Calculated properties

Crystal & Space group & Theory & Result \\
\hline
Sr2CoOsO6 & I4/m & HSE06 & highest spin moment of any atom 2.715 Bohr magnetons \\
CaYPTe & R3m & SevenNet-0 (machine-learned potential) & incompressibility 54 GPa \\